scheelite-type HfGeO4(101) surface, 8.8-Å-thick slab / hybrid DFT (HSE06) / computed Eg^dir: 5.089 eV
TiGeTe4 in Cmc21 / HSE06+D3(BJ) / computed Eg^dir: 0.855 eV / hole conductivity effective mass (directional harmonic mean): 0.470 mₑ
InGaSeTe in P3m1, 2D sheet, 2 layers thick / HISS / computed Eg^dir: 1.198 eV
Rb2YScS4(11-20) surface in P-3m1, 7.8-Å-thick slab / HISS / computed Eg^dir: 3.788 eV
In4GaP5 in I-4 / GW (G0W0 from PBEsol) / computed Eg^dir: 1.393 eV [measured: Ga0.2In0.8P (alloy, F-43m): band gap = 1.54 eV (single crystal, 300 K, direct, absorption)]
BiTeS(001) surface in C2/m, 16.9-Å-thick slab / hybrid DFT (HSE06) / computed Eg^dir: 0.760 eV
YO2 in C2/m, (010) surface, 9.3 Å film / DFT (r2SCAN) / computed Eg^dir: 3.275 eV
CsTl2NbTe4 in I-42m / HISS / computed Eg^dir: 2.498 eV
Hf3Ti2S4Se6 in Cm, 2D sheet, thickness 1 layer / HSE06+D3(BJ) / computed Eg^dir: 0.903 eV
BeCd3S4 in I-42m / HSEsol / computed Eg^dir: 2.568 eV
Hg2Zn3S5(100) surface in Imm2, 3.9-Å-thick slab / hybrid DFT (HSE06) / computed Eg^dir: 3.008 eV
AgZnGaTe3(010) surface in Cm, 4.3-Å-thick slab / DFT (r2SCAN) / computed Eg^dir: 2.062 eV
Tl2Cu2GeTe4(110) surface in Fmm2, 16.5-Å-thick slab / HISS / computed Eg^dir: 1.402 eV
BeZn2Te3, (100)-cut slab, t_film ≈ 8 Å, surface ∥ parent {110}_cubic, outermost Te → Se / DFT (r2SCAN) / computed Eg^dir: 2.189 eV
BaScAuSe3(010) surface in P21/m, 10.2-Å-thick slab / HISS / computed Eg^dir: 2.310 eV
CsBeF3 in P212121, (001) surface, 19.4 Å film / HISS / computed Eg^dir: 9.301 eV
InAl2BAs4 in R3m / HSE12 / computed Eg^dir: 0.364 eV / hole conductivity effective mass (directional harmonic mean): 0.161 mₑ
In4AlN5(100) surface in I-4m2, 3.4-Å-thick slab / TASK (remark: doubtful: the cells may differ in a second way, such as a distortion that only some of them made, so their differences needn't come from the stated change) / computed Eg^dir: 1.827 eV
Cu2TeCl6 in R-3, 2D sheet, thickness 1 layer / rev-vdW-DF2 / computed Eg^dir: 1.511 eV
LiLa2O3H(010) surface in Immm, 7.5-Å-thick slab / BLYP / computed Eg^dir: 2.991 eV
CdHgZn2Te4(010) surface in Cm, 4.4-Å-thick slab / DFT (PBEsol) / computed Eg^dir: 2.248 eV
KCNSe in P21/c / HSE12 / computed Eg^dir: 5.035 eV
SrMg2As2 in P-3m1 / hybrid DFT (HSE06) / computed Eg^dir: 2.317 eV
HgBiAs in P3m1, (11-20) surface, 6.1 Å film / r2SCAN+SOC / computed Eg^dir: 0.797 eV